DFT results

formula & space group & case & functional & remark & result \\
\hline
ordered Cs$_{0.25}$Rb$_{0.25}$Li$_{0.5}$Br & Imm2 & - & PBEsol+D3 & - & B$_{0}$ 17 GPa \\
Bi2Ti4O11 & P-1 & P substituting for O (site 5 of 6), 1 in 22 & PBEsol & - & net spin magnetic moment per cell 1 μ_B; maximum local spin moment 0.148 μ_B \\
ordered ZnSe$_{0.75}$Te$_{0.25}$ & Amm2 & Sb replacing Te (Sb$_{\mathrm{Te}}$), on 1 of 4 sublattice sites & r²SCAN & doubtful & substitutional energy 1.73 eV \\
Ti2Co2NiSi4 & P-3m1 & (11-20) surface, 5.7 Å film & HISS & - & D(E) averaged from about 0.2 eV below to about 0.2 eV above E$_{F}$ 0.313 states/eV per atom \\
F$_{6}$K$_{2}$LiRh & Fm$\bar{3}$m & - & SevenNet-0 (machine-learned potential) & - & atomic volume 13.8 Å3/atom \\
HfTaZr & P3m1 & - & HSE06 & - & D(E) averaged from about 0.4 eV below to about 0.4 eV above E$_{F}$ 0.971 states/eV per atom \\
Co$_{2}$Ni$_{2}$Pd & - & (10$\bar{1}$1)-oriented slab, roughly 9 angstroms thick, using the ordered phase's crystallographic axes, outermost palladium atoms replaced by ruthenium & PBEsol & - & avg. NN distance r$_{NN}$ 2.408 Å; height difference Δz between the highest and lowest atoms 7.937 Å; distance from a substituted site to the nearest host atom in the film 2.472 Å \\
MoNbS$_{6}$V & - & neutral S-site vacancy (v$_{\mathrm{S}}$) (next to 1 Nb and 2 V) in a sheet, 27 atoms per supercell & LDA & doubtful & work function 5.88 eV \\